First-principles data

compound & system & method & remark & result \\
\hline
H–Si(100)(2×1) with one Si–H bond per dimer atom & C atom (in C2H4O2; bonded to 2 O and C, and to Si of the surface) of reacted acetic acid (inserted into a surface Si-Si bond), surface concentration Γ = 0.85 nm⁻² & r²SCAN ΔSCF on r²SCAN+rVV10 geometries & other products may be lower & core-level C 1s binding energy (from the vacuum level of the adsorbate-free surface, calibrated to one measured line) 291.98 eV \\
gaseous bis(ethylcyclopentadienyl)ruthenium (Ru(EtCp)2) & C atom (bonded to 3 H and C; one of 2 alike), isolated molecule & r²SCAN ΔSCF on r²SCAN+rVV10 geometries & its lab check passed, but lacked some of these elements & core-level C 1s binding energy (from the vacuum level, calibrated to one measured line) 290.26 eV; core-level C 1s binding-energy shift (relative to C bonded to 4 H in gaseous CH4) -0.58 eV; initial-state part of the C 1s shift (relative to C bonded to 4 H in gaseous CH4) 0.23 eV; final-state (screening) part of the C 1s shift (relative to C bonded to 4 H in gaseous CH4) -0.81 eV \\
α-cristobalite SiO2(101) with 4.9 single silanols per nm² & C atom (in C9H17N2O3Zr; bonded to 3 H and N; one of 3 alike) of the adsorbed product of the step O-Zr(C5H5)(NMe2)2* + O3 → O-Zr(C5H5)(NMe2)(NMeCH2-OOOH)* (earlier: ZrCp(NMe2)3 binds at O-H and loses NMe2 as HNMe2), coverage 0.61 per nm² & PBEsol ΔSCF on r²SCAN+rVV10 geometries & its lab check passed, but had no case like this; the product may have lower forms & core-level C 1s binding energy (from the vacuum level of the adsorbate-free surface, calibrated to one measured line) 291.06 eV \\
clean MgO(100) surface & C atom (in C2H6N; bonded to 3 H and N; one of 2 alike) of the adsorbed product of the step SiMe3(NMe2) → SiMe3* + NMe2*, surface concentration Γ = 0.71 nm⁻² & PBEsol ΔSCF on r²SCAN+rVV10 geometries & its lab check passed, but had no case like this; the product may have lower forms & core-level C 1s binding energy (from the vacuum level of the adsorbate-free surface, calibrated to one measured line) 288.95 eV \\